First-principles data

* Pbcn-phase HfO₂ with Lu substituting 6.25% of the cations, compensated by O vacancies at 1.56% of O sites, epitaxial constraint: polar phase (001), biaxial strain -2%, orientation of lowest energy for this phase, 1 SQS, Hf₃₀Lu₂O₆₃: r2SCAN+rVV10 (remark: not checked against measurements) smallest of the three pseudocubic lattice parameters 4.929 Å, second-longest pseudocubic lattice parameter 5.134 Å, maximum pseudocubic lattice parameter 5.662 Å
* cation-anion co-doped HfO₂ (Sc on 3.12% of metal sites, H on 1.56% of anion sites) in the antipolar orthorhombic Pbca phase, fully relaxed Hf₃₁ScO₆₃H supercell, one special quasi-random structure: r2SCAN+rVV10 (remark: not checked against measurements) smallest of the three pseudocubic lattice parameters 4.990 Å, second-longest pseudocubic lattice parameter 5.050 Å, maximum pseudocubic lattice parameter 5.215 Å
* polar Pca2₁ phase of HfO₂ with 12.5 cat.% Y and compensating vacancies on 3.12% of O sites, epitaxial constraint: polar phase (001), biaxial strain 0%, orientation of lowest energy for this phase, 1 SQS, Hf₂₈Y₄O₆₂: LDA (remark: not checked against measurements) smallest of the three pseudocubic lattice parameters 5.016 Å, second-longest pseudocubic lattice parameter 5.062 Å, maximum pseudocubic lattice parameter 5.188 Å
* antipolar orthorhombic (Pbca) HfO₂ doped with 12.5 cat.% Ti, epitaxial constraint: polar phase (001), biaxial strain +2%, orientation of lowest energy for this phase, 1 SQS, Hf₂₈Ti₄O₆₄: r²SCAN (remark: not checked against measurements) smallest of the three pseudocubic lattice parameters 4.891 Å, second-longest pseudocubic lattice parameter 5.090 Å, maximum pseudocubic lattice parameter 5.343 Å
* t-phase HfO₂ (space group P42/nmc) with 6.25 cation% Y and 6.25 cation% V, fully relaxed Hf₂₈Y₂V₂O₆₄ supercell, one special quasi-random structure: r2SCAN+rVV10 (remark: not checked against measurements; the tetragonal cell is distorted, and is tetragonal only on average) smallest of the three pseudocubic lattice parameters 5.059 Å, second-longest pseudocubic lattice parameter 5.077 Å, maximum pseudocubic lattice parameter 5.197 Å
* N-doped Pca2₁ Hf₀.₅Zr₀.₅O₂ with N substituting on 3.12% of the anion sublattice and compensating O vacancies on 1.56% of O sites, epitaxial constraint: polar phase (001), biaxial strain 0%, orientation of lowest energy for this phase, 1 SQS, Hf₁₆Zr₁₆O₆₁N₂: PBEsol (remark: not checked against measurements) smallest of the three pseudocubic lattice parameters 5.036 Å, second-longest pseudocubic lattice parameter 5.074 Å, maximum pseudocubic lattice parameter 5.239 Å
* orthorhombic antipolar polymorph of ZrO₂ with Pbca symmetry, epitaxially strained to the (101) plane of the polar phase at 0% biaxial strain, in its own lowest-energy orientation: LDA (remark: not checked against measurements) smallest of the three pseudocubic lattice parameters 5.016 Å, second-longest pseudocubic lattice parameter 5.026 Å, maximum pseudocubic lattice parameter 5.203 Å
* tetragonal Al:ZrO₂ (space group P42/nmc) with 12.5% Al on the cation sublattice, 3.12% compensating vacancies on the O sublattice and sequential dopant filling of adjacent cation layers perpendicular to the polar phase's c axis, no external stress, supercell composition Zr₂₈Al₄O₆₂: r2SCAN+rVV10 (remark: not checked against measurements) smallest of the three pseudocubic lattice parameters 5.035 Å, second-longest pseudocubic lattice parameter 5.064 Å, maximum pseudocubic lattice parameter 5.183 Å
* La-substituted Pbca Hf₀.₅Zr₀.₅O₂ (antipolar orthorhombic), La/(all cations) = 12.5%, compensating O vacancy site fraction = 3.12%, epitaxial constraint: polar phase (111), biaxial strain +2%, orientation of lowest energy for this phase, 1 SQS, Hf₁₄Zr₁₄La₄O₆₂: LDA (remark: not checked against measurements) smallest of the three pseudocubic lattice parameters 5.090 Å, second-longest pseudocubic lattice parameter 5.140 Å, maximum pseudocubic lattice parameter 5.245 Å
* antipolar Pbca-Hf₀.₅Zr₀.₅O₂ with 6.25% of the host cations replaced by aluminum and 3.12% by tungsten, fully relaxed Zr₁₅Hf₁₄Al₂WO₆₄ supercell, one special quasi-random structure: LDA (remark: not checked against measurements) smallest of the three pseudocubic lattice parameters 4.940 Å, second-longest pseudocubic lattice parameter 4.997 Å, maximum pseudocubic lattice parameter 5.164 Å
* polar Pca2₁ phase of HfO₂ with 6.25 cat.% La and 6.25 cat.% Ta, epitaxial constraint: polar phase (001), biaxial strain +2%, orientation of lowest energy for this phase, 1 SQS, Hf₂₈La₂Ta₂O₆₄: LDA (remark: not checked against measurements) smallest of the three pseudocubic lattice parameters 4.948 Å, second-longest pseudocubic lattice parameter 5.117 Å, maximum pseudocubic lattice parameter 5.307 Å
* monoclinic (P21/c) ZrO2 with Mg on 3.12% of the cation sites, compensating vacancies on 1.56% of the O sites and uncompensated vacancies on 3.12% of the O sites, stress-free, one quasi-random Zr31MgO61 cell: LDA (remark: not checked against measurements) smallest of the three pseudocubic lattice parameters 5.091 Å, second-longest pseudocubic lattice parameter 5.156 Å, maximum pseudocubic lattice parameter 5.243 Å